DFT results

Within rev-vdW-DF2, HBr on Pt(111) precovered with 0.25 ML O in fcc sites, (2×2) cell (0.94 intact molecules per nm²) (remark: at best metastable, as a reacted form is lower in r2SCAN+rVV10) is found to have a closest bonding distance of adsorbate Br to surface Pt of 2.73 Å.